DFT results

Ga2TeS, Ge substituting for Ga (next to 1 Ga, 1 S and 2 Te) in a sheet, 1 in 16; r2SCAN; cell length a: 3.898 angstrom; cell length b: 6.640 angstrom; vertical distance between the top and bottom atoms: 5.197 angstrom; average nearest-neighbor distance at the 4-coordinate dopant site: 2.535 angstrom; relative variation of the area per atom: 1.013 %
Mg2In4Ga (P1), Sn substituting for In (site 8 of 8), 1 in 16; r2SCAN; cell length a: 6.373 angstrom; cell length b: 7.138 angstrom; c-axis lattice parameter: 7.764 angstrom; average nearest-neighbor distance at the 12-coordinate dopant site: 3.235 angstrom; ΔV/V (per-atom volumes): 0.294 %
Rb2Sb2SSe3 (P1, No. 1), As_Se (site 1 of 3), 1 in 12; HSE06; cell length a: 6.856 angstrom; cell length b: 7.042 angstrom; c-axis lattice parameter: 7.163 angstrom; average nearest-neighbor distance at the 2-coordinate dopant site: 2.634 angstrom; ΔV/V (per-atom volumes): 0.651 %
epsilon-iron monosilicide; r2SCAN; cell length a: 4.403 angstrom; vs measured: a = 4.517 Å (B20)
magnesium orthosilicate (Cmc21, No. 36), Nb_Si, 1 in 6; HSE06; cell length a: 2.817 angstrom; cell length b: 9.471 angstrom; c-axis lattice parameter: 9.455 angstrom; average nearest-neighbor distance at the 6-coordinate dopant site: 2.029 angstrom; ΔV/V (per-atom volumes): 4.215 %
HfSn3O8 (Immm, No. 71); PBEsol; cell length a: 6.430 angstrom; cell length b: 6.759 angstrom; c-axis lattice parameter: 6.785 angstrom
LaAuGa2 (R-3m, No. 166); r2SCAN; cell length a: 4.355 angstrom; c-axis lattice parameter: 16.22 angstrom
In3PAs2 (Pm, No. 6), Fe_In (site 3 of 6), 8.33% Fe; r2SCAN; cell length a: 7.355 angstrom; cell length b: 4.244 angstrom; c-axis lattice parameter: 10.37 angstrom; average nearest-neighbor distance at the 4-coordinate dopant site: 2.442 angstrom; ΔV/V (per-atom volumes): -2.026 %
cubic perovskite BaNbO3 (Pm-3m, No. 221); r2SCAN; cell length a: 4.099 angstrom; mass density: 6.708 g/cc; average distance from each atom to its closest neighbor: 2.219 angstrom; mean nearest-neighbour (NN) distance of niobium for a coordination number of 6: 2.050 angstrom; vs measured: a = 4.085 Å (perovskite, first of two samples, powder diffraction)
Y2Ir3AuSi4 (C222, No. 21); PBEsol; cell length a: 5.826 angstrom; cell length b: 5.839 angstrom; c-axis lattice parameter: 9.879 angstrom
TaSi3C4 (P3m1), V substituting for Si (site 2 of 3), 1 in 12; PBEsol; cell length a: 3.152 angstrom; c-axis lattice parameter: 10.57 angstrom; average nearest-neighbor distance at the 4-coordinate dopant site: 1.968 angstrom; ΔV/V (per-atom volumes): 0.578 %
Hf4CN (I41md, No. 109), B_N, 1 in 6; r2SCAN; cell length a: 7.610 angstrom; c-axis lattice parameter: 6.640 angstrom; average nearest-neighbor distance at the 6-coordinate dopant site: 2.315 angstrom; ΔV/V (per-atom volumes): 1.293 %
SrZn2P2 (I4/mmm, No. 139); HSE06; cell length a: 3.946 angstrom; c-axis lattice parameter: 13.00 angstrom; mass density: 4.599 g/cc; average distance from each atom to its closest neighbor: 2.639 angstrom; minimum distance between any two atoms: 2.474 angstrom
WAlO4 (C2/m, No. 12), Sb_W, 1 in 6; PBEsol; cell length a: 9.142 angstrom; cell length b: 5.773 angstrom; c-axis lattice parameter: 4.557 angstrom; average nearest-neighbor distance at the 6-coordinate dopant site: 1.992 angstrom; ΔV/V (per-atom volumes): 1.062 %
Cr3Ta2NbC6 (P3m1, No. 156), Si_C (site 5 of 6), 1 in 24; PBEsol; cell length a: 3.093 angstrom; c-axis lattice parameter: 14.27 angstrom; average nearest-neighbor distance at the 6-coordinate dopant site: 2.152 angstrom; ΔV/V (per-atom volumes): 1.463 %
ZrRh2Cu (Fm-3m, No. 225), Co_Cu, 1 in 8; r2SCAN (remark: doubtful: the run may have ended in a false, metastable or unconverged electronic or spin state); cell length a: 6.222 angstrom; average nearest-neighbor distance at the 8-coordinate dopant site: 2.649 angstrom; ΔV/V (per-atom volumes): 0.261 %
Hf4Ti3C3N4 (R3m, No. 160), Mn_Ti (site 2 of 3), 16.7% Mn; r2SCAN; cell length a: 3.171 angstrom; c-axis lattice parameter: 53.94 angstrom; average nearest-neighbor distance at the 6-coordinate dopant site: 2.262 angstrom; ΔV/V (per-atom volumes): 0.798 %
1T-NbTe2 (P-3m1), Bi substituting for Te, 12.5% Bi; r²SCAN+D3(BJ); cell length a: 3.688 angstrom; c-axis lattice parameter: 6.758 angstrom; average nearest-neighbor distance at the 3-coordinate dopant site: 2.923 angstrom; ΔV/V (per-atom volumes): -1.485 %
Pt2AgGa (P4/mmm, No. 123); r2SCAN; cell length a: 2.893 angstrom; c-axis lattice parameter: 7.356 angstrom
hafnium triselenide (P21/m, No. 11), Ni_Se (site 1 of 3), 1 in 24; r²SCAN+rVV10; cell length a: 5.375 angstrom; cell length b: 3.733 angstrom; c-axis lattice parameter: 9.460 angstrom; avg. dopant–NN distance: 2.345 angstrom; ΔV/V (per-atom volumes): -0.364 %
Al3PAsSb (C2221, No. 20); r2SCAN; cell length a: 5.788 angstrom; cell length b: 17.23 angstrom; c-axis lattice parameter: 5.777 angstrom
aluminum telluride (Cc, No. 9); HSE06; cell length a: 7.305 angstrom; cell length b: 12.86 angstrom; c-axis lattice parameter: 7.265 angstrom; mass density: 4.484 g/cc; average distance from each atom to its closest neighbor: 2.594 angstrom; β (conventional cell): 108.5 degrees; vs measured: Al2Te3 (hexagonal, P63mc): density = 4.5 g/cm³
SrMg3Cu8 (P3m1, No. 156), Mn_Cu (next to 6 Cu, 3 Mg and 3 Sr), 1 in 24; r2SCAN; cell length a: 5.044 angstrom; c-axis lattice parameter: 8.424 angstrom; average nearest-neighbor distance at the 12-coordinate dopant site: 2.840 angstrom; ΔV/V (per-atom volumes): 1.013 %
vanadium diselenide, As_Se in a sheet, 1 in 24; PBEsol; cell length a: 3.265 angstrom; vertical distance between the top and bottom atoms: 3.280 angstrom; average nearest-neighbor distance at the 3-coordinate dopant site: 2.494 angstrom; relative variation of the area per atom: -0.436 %
Y2Pd4Sn (R-3m, No. 166); r2SCAN; cell length a: 4.544 angstrom; c-axis lattice parameter: 23.61 angstrom; mass density: 8.521 g/cc; average distance from each atom to its closest neighbor: 2.787 angstrom; minimum distance between any two atoms: 2.666 angstrom
WRh3 (P63/mmc, No. 194), Co_Rh, 1 in 18; PBEsol; cell length a: 5.421 angstrom; c-axis lattice parameter: 4.315 angstrom; average nearest-neighbor distance at the 12-coordinate dopant site: 2.661 angstrom; ΔV/V (per-atom volumes): -0.950 %
MnZnGa2 (P4/mmm, No. 123), Hg_Zn, 1 in 8; r2SCAN; cell length a: 3.945 angstrom; c-axis lattice parameter: 3.868 angstrom; average nearest-neighbor distance at the 12-coordinate dopant site: 2.839 angstrom; ΔV/V (per-atom volumes): 2.278 %
MgSiPAs (I212121, No. 24), Sb_As, 1 in 10; r2SCAN; cell length a: 5.795 angstrom; cell length b: 5.882 angstrom; c-axis lattice parameter: 10.49 angstrom; average nearest-neighbor distance at the 4-coordinate dopant site: 2.638 angstrom; ΔV/V (per-atom volumes): 1.253 %
SnPbS2 (Pmmm), As substituting for S (next to 2 Pb and 4 Sn), 1 in 12; PBEsol; cell length a: 4.100 angstrom; cell length b: 5.794 angstrom; c-axis lattice parameter: 12.38 angstrom; average nearest-neighbor distance at the 6-coordinate dopant site: 2.883 angstrom; ΔV/V (per-atom volumes): -0.233 %
FeCo2InN (P2/m, No. 10); r2SCAN; cell length a: 3.813 angstrom; cell length b: 3.870 angstrom; c-axis lattice parameter: 3.869 angstrom
Co2AsO4Cl (P21/m, No. 11), Mo_As, 1 in 4; r2SCAN; cell length a: 4.960 angstrom; cell length b: 6.671 angstrom; c-axis lattice parameter: 6.872 angstrom; average nearest-neighbor distance at the 4-coordinate dopant site: 1.801 angstrom; ΔV/V (per-atom volumes): 2.126 %
Hf3Pb (Pm-3m, No. 221); r2SCAN; cell length a: 4.456 angstrom; mass density: 13.94 g/cc; average distance from each atom to its closest neighbor: 3.151 angstrom; mean nearest-neighbour (NN) distance of hafnium for a coordination number of 12: 3.151 angstrom